First-principles data

formula, symmetry, theory, elastic shear modulus [GPa], Young's modulus of elasticity [GPa]
AlZr3C4, No. 221, r²SCAN, 136, 336
CuLa4, No. 87, r²SCAN, 17, 42
HoCsO2, No. 194, r²SCAN, 46, 118
W7V, No. 166, r²SCAN, 146, 378
CaIrSi3, I4mm, r²SCAN, 47, 124
Ga2Ca3Si3O12, No. 230, r²SCAN, 94, 236
AlGeTe, No. 166, r²SCAN, 16, 38
ZnCu2SiSeS3, No. 8, r²SCAN, 36, 96
Ga2CuAsSe2, No. 119, r2SCAN+rVV10, 36, 93
rock-salt ThN, Fm-3m, r²SCAN, 91, 236
In5CaO8, No. 166, r²SCAN, 45, 123
Al3Zr3N, No. 227, r²SCAN, 95, 233
Ga2SrS4, No. 66, r2SCAN+rVV10, 26, 65
As2SO6, P21212, r2SCAN+rVV10, 14, 36
Ac2O3, P-3m1, r²SCAN, 40, 107
PdGeTe4, No. 10, r2SCAN+rVV10, 28, 73
RbNa2YI6, C2, r2SCAN+rVV10, 6, 15
TiGe2, Cmcm, r²SCAN, 80, 195
SnAgTe2, No. 123, r2SCAN+rVV10, 23, 61
LiRuO3, R3c, r²SCAN, 99, 247
Cu3As, No. 221, r²SCAN, 40, 109
Co12Ti2P7, No. 174, r²SCAN, 112, 290
NaPaO3, Pm-3m, r²SCAN, 60, 158
beta-RuP4, -, r2SCAN+rVV10, 117, 283